tetragonal tungstic oxide [P4/nmm], sheared by +2.25% between the [100] and [001] axes by PBEsol (remark: doubtful) -> direction-averaged hole mass mh (harmonic mean) 1.650 m0